Computed values

BEEF-vdW predicts that AgZnGaSe3 (space group P1) has a density of states within about 0.4 eV of the Fermi level of 0.073 states/eV per atom.